Calculated properties

fluorinated monoclinic HfO2(-111), with 18.3 F per nm², surface Hf atom (bonded to 4 F and 4 O; 2.2 Å below the adsorbate-free surface's top heavy atom) beside intact adsorbed EtCOOH, coverage 0.76 per nm²; r²SCAN ΔSCF on r²SCAN+rVV10 geometries (remark: its lab check passed, but had no case like this; the surface is metastable, as it has a lower form; its calibration, in a metal, may not carry over; a bond of the surface opens; less sure for a transition metal in a compound); BE(Hf 4f7/2) relative to E_vac of the surface prior to adsorption (single-line experimental calibration) 24.74 eV